Simulation summary

r2SCAN meta-GGA gives Co2LaB2 [I4/mmm] (at p = 3 GPa) a ρλ along the c-axis of 11.53 10⁻¹⁶ Ω m². HSE06 hybrid DFT gives SnMnAg2S4 [I-42m] (remark: doubtful) a directionally averaged hole effective mass (harmonic mean) of 4.557 m0. RPA@r²SCAN predicts that In2MgGeN4 [I-42m] has a heat of formation of -0.33 eV/atom. Measurements on GaS (P63/mmc) find a highest zone-centre phonon of 360.7 cm⁻¹ (β, 293 K, A1g, Raman-active modes, Raman scattering). DFT-LDA gives beta-GaS [P63/mmc] (remark: without LO-TO splitting) a highest optical phonon frequency at Γ of 366 cm^-1.